{"compound": "Si", "space_group": "Fd-3m", "system": "ordered alloy with Te on 1 of 16 Si sites, neutral Si15Te cell of symmetry R3m, in shear on (111) along [11-2], other stresses relaxed", "method": "DFT (r2SCAN)", "remark": "the structure may change to another form before the highest stress; the cell distorts with no load, and only one orientation of that was followed; a metastable form, as the cell has a lower one with no load", "strain normal to the plane (at 31.5% shear strain) [%]": -0.6, "strain normal to the plane (at 35% shear strain) [%]": -1.0, "strain normal to the plane (at 38.5% shear strain) [%]": -1.6, "strain normal to the plane (at 42% shear strain) [%]": -2.1, "strain normal to the plane (at 45.5% shear strain) [%]": -2.9}
{"compound": "ZrO2 (zirconia)", "space_group": "Pca2_1", "system": "polar orthorhombic structure, axes b < c < a, in shear on (001) along [100], other stresses relaxed", "method": "DFT (r2SCAN)", "strain normal to the plane (at 1.4% shear strain) [%]": 0.0, "strain normal to the plane (at 3.5% shear strain) [%]": 0.1, "strain normal to the plane (at 5.2% shear strain) [%]": 0.2, "strain normal to the plane (at 6.1% shear strain) [%]": 0.2, "strain normal to the plane (at 6.5% shear strain) [%]": 0.3, "strain normal to the plane (at 7% shear strain) [%]": 0.3}
{"compound": "MgF2 (magnesium fluoride)", "space_group": "P4_2/mnm", "system": "rutile-type structure, in shear on (110) along [001], other stresses relaxed", "method": "DFT (r2SCAN)", "strain normal to the plane (at 1.4% shear strain) [%]": 0.0, "strain normal to the plane (at 3.5% shear strain) [%]": 0.0, "strain normal to the plane (at 7% shear strain) [%]": 0.2, "strain normal to the plane (at 10.5% shear strain) [%]": 0.5, "strain normal to the plane (at 14% shear strain) [%]": 0.9, "strain normal to the plane (at 17.5% shear strain) [%]": 1.4}
{"compound": "CoSi2", "space_group": "Fm-3m", "system": "fluorite-type structure, under a constant hydrostatic tension of 2 GPa, in shear on (001) along [110], other stresses relaxed, stress and strain counted from the hydrostatic state", "method": "DFT (r2SCAN)", "remark": "the structure may change to another form before the highest stress; past the first instability in r2SCAN", "strain normal to the plane (at 31.5% shear strain) [%]": -0.1, "strain normal to the plane (at 35% shear strain) [%]": 0.7, "strain normal to the plane (at 38.5% shear strain) [%]": 1.9, "strain normal to the plane (at 40.2% shear strain) [%]": 3.0, "strain normal to the plane (at 42% shear strain) [%]": 19.2}
{"compound": "NbAl3 (niobium trialuminide)", "space_group": "I4/mmm", "system": "D022 structure, in shear on (010) along [100], other stresses relaxed", "method": "DFT (r2SCAN)", "strain normal to the plane (at 1.4% shear strain) [%]": 0.0, "strain normal to the plane (at 3.5% shear strain) [%]": 0.2, "strain normal to the plane (at 7% shear strain) [%]": 0.6, "strain normal to the plane (at 10.5% shear strain) [%]": 1.4, "strain normal to the plane (at 14% shear strain) [%]": 2.5, "strain normal to the plane (at 17.5% shear strain) [%]": 3.9}
{"compound": "RuSi (ruthenium monosilicide)", "space_group": "Pm-3m", "system": "under a constant hydrostatic tension of 2 GPa, in shear on (110) along [001], other stresses relaxed, stress and strain counted from the hydrostatic state", "method": "DFT (r2SCAN)", "remark": "past the first instability in r2SCAN", "strain normal to the plane (at 14% shear strain) [%]": 2.0, "strain normal to the plane (at 17.5% shear strain) [%]": 3.2, "strain normal to the plane (at 21% shear strain) [%]": 4.6, "strain normal to the plane (at 24.5% shear strain) [%]": 6.0, "strain normal to the plane (at 28% shear strain) [%]": 7.4, "strain normal to the plane (at 31.5% shear strain) [%]": 8.7}
{"compound": "Al3Sc (scandium trialuminide)", "space_group": "Pm-3m", "system": "L12 structure, in biaxial tension in (111), equal strains in the plane, free along its normal", "method": "DFT (r2SCAN)", "remark": "past the first instability in r2SCAN", "strain normal to the plane (at 24% biaxial strain) [%]": -9.9, "strain normal to the plane (at 26% biaxial strain) [%]": -11.1}